{"formula": "intermetallic Y4Pd3Ga16", "sg": "#123", "xc": "PBEsol", "bulk modulus [GPa]": 93}
{"formula": "cobalt hydride (Co6H)", "sg": "#162", "xc": "r2SCAN", "bulk modulus [GPa]": 217}